Simulation summary

- C_O near the a-HfO2/a-InGa3Zn2O8 interface, 1.9 Å into the amorphous InGa3Zn2O8 from interface 1: HSE06 (remark: one site in one model; one charge is only metastable; includes a wider rearrangement of the stack; this method missed its lab check) transition level above valence band of amorphous InGa3Zn2O8 (+4/+3) 4.13 eV, transition level above valence band of amorphous InGa3Zn2O8 (+2/+1) 5.23 eV, transition level above valence band of amorphous InGa3Zn2O8 (0/-1) 4.42 eV
- Ti_Ga near the a-Al2O3/a-InGa3Zn2O8 interface, 0.4 Å into the amorphous InGa3Zn2O8 from interface 1, at a site bonded to 4 O: TASK (remark: one site in one model; one charge is only metastable; the glass itself may hold the carrier) transition level above valence band of amorphous InGa3Zn2O8 (+1/0) 3.19 eV